We ran rev-vdW-DF2 on cyclo[C(CHCH2)CHCHCHCHCH](ads) + O(ads) → cyclo[C(CHCH)CHCHCHCHCH](ads) + OH(ads) on Mo(110) (remark: not checked against measurements) and found that its ΔE of reaction with adsorbates at infinite separation is 0.83 eV.
We ran r²SCAN+rVV10 on the etch step *RuO + *O → RuO2(g) (the Ru is an adatom, and takes O from the terrace) on Ru(0001) with its terrace covered by 4.0 O per nm² (1.01 nm² cell) (remark: not checked against measurements) and found that its energy change of the surface reaction up to the adsorbed products, without desorption is 0.15 eV.
We ran PBE0-D3(BJ) on r²SCAN+rVV10 geometries on the reaction Hf-O + NH3 → Hf-NH2 + H-O of one molecule with one Hf-O bond in amorphous-phase HfO2 (at one 1.92 Å bond picked for a low transition state and for a low product, with the attacked Hf bonded to 7 O, and the leaving O to 2 Hf at an angle of 113° to the bond) (remark: the same calculation in r2SCAN+rVV10 missed its lab check on reaction energies; a learned potential made the glass; other bonds change too; the search is unsure in glasses with a metal; the attacked bond doesn't fully break) and found that its reaction energy ΔE referenced to the isolated molecule and the bare glass, negative if favorable is -0.54 eV.